First-principles data

Task: estimate the rev-vdW-DF2//r2SCAN+rVV10 result for the reaction Ni* + AlCl3(g) → [1 Al in Ni's place, with 1 Cl adsorbed]* + NiCl2(g) at a top Ni atom (originally bonded to 5 O) on clean NiO(100) surface (1.38 nm² cell) (remark: not checked against measurements).
Answer: energy of reaction for the conversion -1.19 eV

Q: What does rev-vdW-DF2//r2SCAN+rVV10 give for the reaction Al* + TiF4(g) → [1 Ti in Al's place, with 1 F adsorbed]* + AlF3(g) at a top Al atom (originally bonded to 3 O) on bare (0001) face of alpha-phase Al2O3 (1.37 nm² cell) (remark: not checked against measurements)?
A: The energy of reaction for the conversion is -0.59 eV.

Q: What does rev-vdW-DF2//r2SCAN+rVV10 give for the reaction Si* + ZrCl4(g) → [1 Zr in Si's place]* + SiCl4(g) at a top Si atom (originally bonded to 4 O) on amorphous SiO2 with 1.4 free OH per nm² (1.45 nm² cell) (remark: not checked against measurements; one patch of a glass that a learned potential made; the site is in a strained three-membered ring; the surface is metastable, as it has a lower form)?
A: The energy of reaction for the conversion is 0.79 eV.

Q: What does ωB97M-V//r2SCAN+rVV10 give for the reaction Zn* + In(CH3)3(g) → [1 In in Zn's place, with 1 CH3 adsorbed]* + Zn(CH3)2(g) at a top Zn atom (originally bonded to 3 O) on clean w-ZnO(10-10) (1.34 nm² cell) (remark: not checked against measurements)?
A: The energy of reaction for the conversion is -0.93 eV.